First-principles data

- BeIr₂LuSi in I4mm, element: Ir: PBEsol, harmonic lowest optical phonon at Γ (negative if imaginary) by PBEsol 104 cm⁻¹, highest phonon at Γ without the LO shift by PBEsol 563 cm⁻¹, lowest phonon among the waves that double the cell (negative if imaginary) by PBEsol 64 cm⁻¹, most imaginary phonon (negative, or 0 if there is none) by PBEsol 0 cm⁻¹, top of the phonon spectrum by PBEsol 563 cm⁻¹, mean phonon frequency by PBEsol 249 cm⁻¹